Sr2FeTaO6 (P4/mmm), +2.25% shear strain between [100] and [001] / MACE-MPA-0 (machine-learned potential) / elastic strain energy: 1.489 meV per atom / tangential stress: 1.625 GPa
SiO2 (silicon(IV) oxide) (Pna2_1, no. 33), -1.5% uniaxial strain parallel to [001] / PBE / elastic strain energy: 0.960 meV per atom / longitudinal stress in uniaxial tension (+) or compression (−): -0.984 GPa